Simulation summary

compound	system	functional	remark	E(+5/+4) − EV, with EV of amorphous In₂O₃ [eV]
O vacancy with 2 N in place of 2 O beside it near the interface of amorphous HfO₂ on amorphous In₂O₃	d_int = 0.0 Å (in a-HfO₂, from interface #1)	HISS	one site in one model; one charge is only metastable; involves a charge at which two N have bonded as N2 or its anion; includes a wider rearrangement of the stack; an unsure charge correction; its depth differs with its charge; the same calculation in HSE06 missed its lab check	3.07